Compound	System	Theory	Remark	Log10 of the equilibrium fractional coverage by the intact molecule, ignoring reactions (250 °C)
clean Ru(0001) surface	tetrakis(dimethylamido)hafnium adsorbed on a full inhibitor layer of butylamine (bound by BuNH2 → C4H10N* + ½ H2; 2.5 per nm²), less one molecule per cell,, supercell area 1.57 nm², p_gas = 10 Pa	transition-state theory on optB88-vdW//r²SCAN+rVV10	not checked against measurements; with estimated vibrations	-3.8